Simulation summary

Cl on O's site in amorphous InGaZnO4 (cooled at 270 K/ps), at an O site originally bonded to Ga at 1.84 Å, Zn at 2.05 Å, In at 2.14 Å, Zn at 2.18 Å by r2SCAN (remark: a learned potential made the glass; not checked against measurements; one site in one model; includes a lasting rearrangement of the glass) => Fermi level, counted upwards from the conduction band minimum, at which the ion takes two electrons and parts into a neutral O vacancy and a distant ion (charge +1) 0.57 eV
F_O defect in a-In-Ga-O (In/Ga = 1/2), mean across sites by HSE06 (relaxed in HSE06) (remark: a learned potential made the glass; not checked against measurements) => Fermi level, counted upwards from the conduction band minimum, at which the ion takes two electrons and parts into a neutral O vacancy and a distant ion (charge +1) 0.39 eV